DFT results

Task: estimate the LAK with a full core hole on r²SCAN geometries result for an O atom (neighbours Ga at 1.87 Å (which has 4 O), Ga at 1.88 Å (4 O), Zn at 1.99 Å (4 O)) in amorphous Ga-Zn oxide (Ga:Zn = 1:1) (defect-free, quenched sample 6, 1 eV broadening, energy scale calibrated to ZnO's measured peak) (remark: such values missed their lab check; a learned potential made the glass).
Answer: leading-edge position of the O K-edge XAS at σ_abs = 0.25 Mb 532.36 eV, center of gravity of the O K-edge absorption from 528 to 548 eV 538.62 eV, energy position of peak 1 of 2 in the O K-edge X-ray absorption near-edge structure 534.6 eV and photon energy of O K-edge absorption peak 2 of 2 536.9 eV

Task: estimate the r²SCAN with a full core hole result for an O atom (neighbours Ga at 1.80 Å (which has 4 O), Zn at 1.92 Å (4 O), Zn at 1.92 Å (4 O)) in low-density a-InGaZnO4 (ρ = 5.24 g/cm³) (quenched structure 8, no defects, broadening of 1 eV, energy axis shifted so the ZnO peak matches experiment) (remark: such values missed their lab check; a learned potential made the glass).
Answer: leading-edge position of the O K-edge XAS at σ_abs = 0.25 Mb 532.22 eV, center of gravity of the O K-edge absorption from 528 to 548 eV 538.84 eV, energy position of peak 1 of 4 in the O K-edge X-ray absorption near-edge structure 533.7 eV, photon energy of O K-edge absorption peak 2 of 4 535.9 eV, oxygen K-edge NEXAFS peak position (3rd peak out of 4) 539.3 eV and energy position of peak 4 of 4 in the O K-edge X-ray absorption near-edge structure 542.2 eV

Q: What does r²SCAN with a full core hole give for an O atom (neighbours Ga at 1.80 Å (which has 4 O), Ga at 1.89 Å (5 O), Ga at 1.97 Å (5 O)) in amorphous mixed oxide of indium, gallium and zinc in the atomic proportions 1:2:1 (quenched structure 8, no defects, broadening of 1 eV, energy axis shifted so the ZnO peak matches experiment) (remark: such values missed their lab check; a learned potential made the glass)?
A: The leading-edge position of the O K-edge XAS at σ_abs = 0.25 Mb is 532.62 eV, the center of gravity of the O K-edge absorption from 528 to 548 eV is 539.14 eV, the energy position of peak 1 of 3 in the O K-edge X-ray absorption near-edge structure is 534.9 eV, the photon energy of O K-edge absorption peak 2 of 3 is 541.1 eV and the oxygen K-edge NEXAFS peak position (3rd peak out of 3) is 544.3 eV.

Task: estimate the LAK with a full core hole on r²SCAN geometries result for an O atom (neighbours Ga at 1.87 Å (which has 4 O), Zn at 1.95 Å (4 O), Zn at 2.01 Å (4 O), Zn at 2.05 Å (4 O)) in amorphous GaZnO_x (Ga/Zn = 1/2) (quenched structure 1, no defects, broadening of 1 eV, energy axis shifted so the ZnO peak matches experiment) (remark: such values missed their lab check; a learned potential made the glass).
Answer: leading-edge position of the O K-edge XAS at σ_abs = 0.25 Mb 532.76 eV, center of gravity of the O K-edge absorption from 528 to 548 eV 538.50 eV, energy position of peak 1 of 2 in the O K-edge X-ray absorption near-edge structure 537.4 eV and photon energy of O K-edge absorption peak 2 of 2 542.1 eV

Q: What does r²SCAN with a full core hole give for an O atom (of a hydroxyl; neighbours Ga at 1.86 Å (which has 4 O), In at 2.19 Å (6 O); H at 0.995 Å; 1.0 Å from the defect) at interstitial H (charge +1; as a hydroxyl; nearest metals Ga at 2.5 Å, In at 2.7 Å, Zn at 2.8 Å, Ga at 3.1 Å and In at 3.1 Å) in amorphous mixed oxide of indium, gallium and zinc in the atomic proportions 3:2:1 (broadening of 1 eV, energy axis shifted so the ZnO peak matches experiment) (remark: such values missed their lab check; a learned potential made the glass; includes a lasting rearrangement of the glass)?
A: The leading-edge position of the O K-edge XAS at σ_abs = 0.25 Mb is 533.68 eV, the center of gravity of the O K-edge absorption from 528 to 548 eV is 539.41 eV, the energy position of peak 1 of 3 in the O K-edge X-ray absorption near-edge structure is 535.7 eV, the photon energy of O K-edge absorption peak 2 of 3 is 537.6 eV and the oxygen K-edge NEXAFS peak position (3rd peak out of 3) is 541.0 eV.

Task: estimate the r²SCAN with a full core hole result for an O atom (neighbours Zn at 2.02 Å (which has 5 O), Zn at 2.03 Å (5 O), In at 2.11 Å (5 O), In at 2.26 Å (6 O)) in amorphous mixed oxide of indium, gallium and zinc in the atomic proportions 4:1:1 (quenched structure 7, no defects, broadening of 1 eV, energy axis shifted so the ZnO peak matches experiment) (remark: such values missed their lab check; a learned potential made the glass).
Answer: leading-edge position of the O K-edge XAS at σ_abs = 0.25 Mb 531.68 eV, center of gravity of the O K-edge absorption from 528 to 548 eV 538.43 eV, energy position of peak 1 of 3 in the O K-edge X-ray absorption near-edge structure 533.9 eV, photon energy of O K-edge absorption peak 2 of 3 537.1 eV and oxygen K-edge NEXAFS peak position (3rd peak out of 3) 540.2 eV

Q: What does r²SCAN with half a core hole give for an O atom (neighbours Ga at 1.81 Å (which has 4 O), Ga at 1.93 Å (5 O), Zn at 1.97 Å (4 O); 2.85 Å from the defect) at an O vacancy (charge +2; the missing O was bonded to 2 Ga and 1 Zn; nearest metals Ga at 1.6 Å, Ga at 2.4 Å, Zn at 2.8 Å, Ga at 3.4 Å and Ga at 3.6 Å) in amorphous GaZnO_x (Ga/Zn = 5/1) (broadening of 1 eV, energy axis shifted so the ZnO peak matches experiment) (remark: such values missed their lab check; a learned potential made the glass)?
A: The leading-edge position of the O K-edge XAS at σ_abs = 0.25 Mb is 532.64 eV, the center of gravity of the O K-edge absorption from 528 to 548 eV is 538.85 eV, the energy position of peak 1 of 3 in the O K-edge X-ray absorption near-edge structure is 535.1 eV, the photon energy of O K-edge absorption peak 2 of 3 is 539.3 eV and the oxygen K-edge NEXAFS peak position (3rd peak out of 3) is 540.9 eV.

Q: What does r²SCAN with half a core hole give for an O atom (of a hydroxyl; neighbours In at 2.19 Å (which has 6 O), In at 2.24 Å (6 O), In at 2.48 Å (6 O); H at 0.979 Å; 0.98 Å from the defect) at interstitial H (charge +1; as a hydroxyl; nearest metals In at 2.5 Å, In at 2.7 Å, In at 2.9 Å, In at 3.0 Å and In at 3.1 Å) in amorphous InGaO_x (In/Ga = 3/1) (broadening of 1 eV, energy axis shifted so the ZnO peak matches experiment) (remark: such values missed their lab check; a learned potential made the glass)?
A: The leading-edge position of the O K-edge XAS at σ_abs = 0.25 Mb is 533.00 eV, the center of gravity of the O K-edge absorption from 528 to 548 eV is 539.72 eV, the energy position of peak 1 of 3 in the O K-edge X-ray absorption near-edge structure is 534.9 eV, the photon energy of O K-edge absorption peak 2 of 3 is 537.0 eV and the oxygen K-edge NEXAFS peak position (3rd peak out of 3) is 540.1 eV.

Q: What does r²SCAN with a full core hole give for an O atom (neighbours In at 2.01 Å (which has 6 O), In at 2.10 Å (6 O), In at 2.11 Å (6 O)) in amorphous In-Ga-Zn oxide (In:Ga:Zn = 10:1:1) (defect-free, quenched sample 7, 1 eV broadening, energy scale calibrated to ZnO's measured peak) (remark: such values missed their lab check; a learned potential made the glass)?
A: The leading-edge position of the O K-edge XAS at σ_abs = 0.25 Mb is 531.08 eV, the center of gravity of the O K-edge absorption from 528 to 548 eV is 538.73 eV, the energy position of peak 1 of 5 in the O K-edge X-ray absorption near-edge structure is 533.0 eV, the photon energy of O K-edge absorption peak 2 of 5 is 536.4 eV, the oxygen K-edge NEXAFS peak position (3rd peak out of 5) is 539.3 eV and the energy position of peak 4 of 5 in the O K-edge X-ray absorption near-edge structure is 542.9 eV.

Task: estimate the r²SCAN with a full core hole result for an O atom (neighbours Ga at 1.82 Å (which has 4 O), Ga at 1.87 Å (5 O), Ga at 1.92 Å (4 O)) in amorphous GaZnO_x (Ga/Zn = 2/1) (quenched structure 3, no defects, broadening of 1 eV, energy axis shifted so the ZnO peak matches experiment) (remark: such values missed their lab check; a learned potential made the glass).
Answer: leading-edge position of the O K-edge XAS at σ_abs = 0.25 Mb 533.03 eV, center of gravity of the O K-edge absorption from 528 to 548 eV 539.08 eV, energy position of peak 1 of 2 in the O K-edge X-ray absorption near-edge structure 534.7 eV and photon energy of O K-edge absorption peak 2 of 2 538.1 eV

Q: What does LAK with a full core hole on r²SCAN geometries give for an O atom (neighbours Ga at 1.86 Å (which has 4 O), In at 2.13 Å (4 O), In at 2.19 Å (5 O); 1.49 Å from the defect) at an O vacancy (charge +2; the missing O was bonded to 2 In and 1 Ga; nearest metals Ga at 1.8 Å, In at 2.4 Å, In at 2.6 Å, Zn at 3.2 Å and In at 3.5 Å) in amorphous mixed oxide of indium, gallium and zinc in the atomic proportions 5:1:6 (broadening of 1 eV, energy axis shifted so the ZnO peak matches experiment) (remark: such values missed their lab check; a learned potential made the glass)?
A: The leading-edge position of the O K-edge XAS at σ_abs = 0.25 Mb is 531.51 eV, the center of gravity of the O K-edge absorption from 528 to 548 eV is 538.24 eV, the energy position of peak 1 of 3 in the O K-edge X-ray absorption near-edge structure is 533.2 eV, the photon energy of O K-edge absorption peak 2 of 3 is 537.9 eV and the oxygen K-edge NEXAFS peak position (3rd peak out of 3) is 545.7 eV.

Q: What does r²SCAN with a full core hole give for an O atom (neighbours Ga at 1.88 Å (which has 4 O), Ga at 1.91 Å (4 O), In at 2.18 Å (5 O), In at 2.26 Å (5 O)) in amorphous InGaO_x (In/Ga = 1/1) (quenched structure 8, no defects, broadening of 1 eV, energy axis shifted so the ZnO peak matches experiment) (remark: such values missed their lab check; a learned potential made the glass)?
A: The leading-edge position of the O K-edge XAS at σ_abs = 0.25 Mb is 533.13 eV, the center of gravity of the O K-edge absorption from 528 to 548 eV is 538.76 eV, the energy position of peak 1 of 3 in the O K-edge X-ray absorption near-edge structure is 534.8 eV, the photon energy of O K-edge absorption peak 2 of 3 is 537.0 eV and the oxygen K-edge NEXAFS peak position (3rd peak out of 3) is 540.9 eV.